Computed values

| formula | space group | case | method | result |
|---|---|---|---|---|
| ZnSr$_2$ | I4/mcm, #140 | - | GGA-PBEsol | intrinsic resistivity at 300 K 65 μΩ-cm |
| B19 AuTi martensite | - | +1% (001) biaxial strain | EAM (force field) | E$_{strain}$ 1.523 meV per atom; mean biaxial stress (tension positive) 1.332 GPa |